We ran rVV10 on C12F8N4O2 [C2/m] and found that its min. optical phonon freq. at Γ (imag. as negative) is -59.36 cm⁻¹.

We ran DFT (LDA) on C2Cl2FNS [P2_12_12_1] ((001) in-plane biaxial strain of +3.6%) (remark: doubtful: the differences between the cells may be largely numerical noise or rounding) and found that its conduction-band effective mass is 3.28 m_e.

When inverse Heusler CoFe2Ge ((110) in-plane biaxial strain of +2%) is calculated with DFT-PBEsol, the DOS near EF (about ±0.2 eV) is 0.513 states/eV per atom, the mean magnitude of the group velocity on the Fermi surface is 3.600 10⁵ m/s, the spin polarisation of the electronic states near the Fermi level is 21.32 %, the largest single-site spin moment (m_max) is 2.641 Bohr magnetons, the magnetocrystalline anisotropy K per atom (K > 0 for an easy axis) is -0.012 meV per atom and the uniaxial magnetocrystalline anisotropy constant Ku (positive for easy axis) is -0.165 MJ/m³.

We ran DFT-PBEsol on PtSn2NbTe7Se [Pm] (uniaxial [001] strain of -2.25%, laterally clamped) and found that its average nearest-neighbor distance ⟨dNN⟩ is 2.691 Å, its min. Sn–1NN distance is 2.748 Å and its longest Sn–X distance (X = first-shell neighbor) is 3.057 Å.

When iridium germanide (IrGe) [Pnma] is calculated with DFT-PBEsol, the incompressibility is 192 GPa.

We ran DFT-HSE06 on rubidium cadmium germanide (Rb2CdGe) [Cmcm] and found that its formation enthalpy is -0.11 eV per atom.

We ran DFT-r2SCAN on Bi4SeS [P-3m1] and found that its DOS near EF (about ±0.4 eV) is 0.452 states/eV per atom.

When sodium calcium arsenide (NaCaAs) [F-43m] is calculated with PBEsol+D3, the calculated bandgap energy is 1.84 eV.

We ran DFT-r2SCAN on K2O [Pnma] and found that its calculated lowest direct band-gap energy E_dir is 2.894 eV.

When MoPt5Cu4 intermetallic [P4/mmm] is calculated with DFT (LDA) (remark: doubtful: it includes the strain energy of another functional's geometry), the formation enthalpy is -0.17 eV per atom.

We ran LDA (VWN) on TaNbCo3Ni3 intermetallic [Amm2] and found that its net magnetic moment μ is 0.00 μB per atom.

We ran DFT-r2SCAN on Au4Zn2Al intermetallic [I4/mmm] ((001) in-plane biaxial strain of +0.8%) (remark: doubtful) and found that its total energy per atom referenced to zero strain is 0.402 meV per atom.

When Li2InBiCl6 [R-3] is calculated with DD-r2SCANH, the calculated lowest direct band-gap energy E_dir is 4.889 eV.

When mercuric molybdate [P2/c] is calculated with DFT-r2SCAN, the conduction-band effective mass is 0.92 m_e.

When Ir2Ni intermetallic [P-3m1] ((11-20) in-plane biaxial strain of +1.5%) is calculated with r2SCAN+rVV10, the mean atomic volume is 13.3 Å³ per atom.

We ran DFT-r2SCAN on VCr7 intermetallic [I4/mmm] and found that its mean atomic volume is 11.5 Å³ per atom.